PBEsol predicts that the ε-FeSi-type NiSi (001) surface (9.0-Å-thick slab) (remark: doubtful: it includes the strain energy of another functional's geometry) has an E_surf of 1.16 J/m².

PBE+D4 predicts that the tetragonal Li-Ag compound LiAg3 (100) surface [#139] (5.9-Å-thick slab) (remark: doubtful: it includes the strain energy of another functional's geometry) has an E_surf of 1.19 J/m².

PBEsol predicts that the zinc-blende GaN (110) surface [#216] (9.6-Å-thick slab) has an E_surf of 1.94 J/m².

PBEsol gives the hexagonal tantalum niobium nitride TaNb2N3 (11-20) surface [#187] (7.3-Å-thick slab) an E_surf of 3.28 J/m².